Relaxed structures from a DFT study of an extra Br atom in amorphous Ti42Si8N50

They can include metastable forms, forms that only their symmetry keeps from distorting, and reference structures, such as a clean host or a free molecule. Many lattices were held, and may come from another functional. Learned potentials proposed many of the starting structures, and made any amorphous part.

A cell of the glass with one added Br atom (1 Br, 60 N, 10 Si and 50 Ti atoms), relaxed in r2SCAN:
121
Lattice="10.9199 -0.0631 -0.1661 -0.0587 11.1016 -0.22 -0.1709 -0.229 10.987" pbc="T T T"
Ti 4.359 0.122 -0.016
N 7.56 5.687 -0.009
Ti 1.006 6.656 0.208
N 8.09 8.687 0.178
Ti 9.35 10.209 0.412
Ti 0.792 3.741 0.49
N 10.092 6.658 0.715
N 4.205 9.478 0.871
Ti 6.342 9.582 0.921
Ti 3.284 5.169 0.975
N 0.309 10.015 0.97
Ti 7.399 3.818 1.055
Ti 5.878 5.926 1.232
Ti 2.038 0.154 1.296
N 9.695 3.781 1.256
Ti 8.271 7.074 1.288
N 5.088 3.647 1.381
N 2.121 7.897 1.427
N 9.465 0.813 1.498
Ti 3.14 2.62 1.726
N 1.357 5.247 1.668
N 3.891 0.883 1.789
N 6.263 7.797 1.866
Ti 4.128 7.843 2.005
N 1.286 1.844 2.055
Ti 5.737 1.592 2.164
Si 9.364 2.378 2.172
Si 1.005 8.916 2.193
Ti 10.433 5.347 2.292
N 7.676 2.297 2.562
N 7.012 5.02 2.613
N 4.105 5.915 2.695
Ti 8.059 0.148 2.842
Ti 4.122 10.435 2.788
N 6.116 10.71 2.768
Ti 0.07 0.391 2.991
N 1.878 10.243 2.972
Ti 5.13 4.214 3.333
N 9.361 6.862 3.341
N 9.28 9.964 3.276
N 3.133 3.463 3.516
Ti 2.216 5.221 3.458
Si 10.148 8.463 3.56
N 10.105 2.09 3.716
Ti 6.292 8.816 3.682
N 4.281 8.606 3.79
Ti 1.242 2.727 4.005
N 5.613 2.354 4.073
Ti 7.808 5.758 4.163
Si 7.409 2.628 4.348
N 0.412 4.574 4.349
Ti 4.359 6.723 4.581
N 6.411 7.017 4.583
Si 2.101 10.648 4.661
N 3.778 0.18 4.877
Ti 5.812 0.52 4.936
N 2.217 6.373 4.969
Ti 10.642 6.328 5.107
N 0.643 0.324 5.17
Ti 9.497 0.63 5.199
Ti 9.823 3.489 5.224
Ti 4.067 2.675 5.436
N 4.746 4.604 5.645
N 6.326 9.74 5.574
N 2.149 2.661 5.706
Ti 4.256 9.364 5.707
N 2.163 9.422 5.917
Si 6.551 4.415 6.044
Ti 0.034 9.45 6.24
Ti 1.493 4.486 6.337
N 9.026 10.116 6.306
Ti 6.371 7.537 6.436
Ti 2.303 7.407 6.474
N 4.382 7.499 6.506
N 5.363 1.707 6.675
N 10.489 4.941 6.726
N 9.782 1.953 6.782
N 0.263 7.663 6.766
Ti 0.986 1.529 6.91
Si 7.383 10.14 6.88
Ti 7.703 2.368 7.133
Ti 8.569 5.467 7.247
Ti 4.439 5.667 7.302
N 6.507 5.775 7.434
N 2.77 0.897 7.621
N 2.268 5.814 7.67
N 4.478 10.157 7.695
Si 4.474 0.806 7.799
Ti 2.351 10.208 7.889
N 0.436 10.623 7.854
Ti 9.581 0.174 8.048
N 6.919 8.801 7.987
N 7.466 0.5 8.095
Ti 10.382 3.473 8.119
N 1.465 3.073 8.157
Ti 0.26 6.473 8.366
N 8.472 3.945 8.56
N 9.214 6.671 8.715
Si 5.386 9.157 8.792
N 4.517 4.683 9.059
Ti 2.274 4.517 9.211
Ti 6.671 4.624 9.251
N 4.447 7.805 9.318
Ti 8.332 8.291 9.295
N 9.328 9.915 9.449
N 4.547 1.345 9.471
Ti 2.368 1.634 9.525
N 0.919 7.919 9.674
Ti 6.52 0.968 9.804
Ti 0.421 9.729 9.78
N 0.277 4.851 9.881
Br 10.528 1.553 10.031
N 2.27 10.581 10.029
Si 4.443 6.233 10.072
N 5.88 10.182 10.093
N 6.694 2.842 10.243
Ti 9.226 5.267 10.17
Ti 4.67 3.115 10.406
N 2.743 6.151 10.441
Ti 2.764 8.325 10.519
N 2.6 3.251 10.854
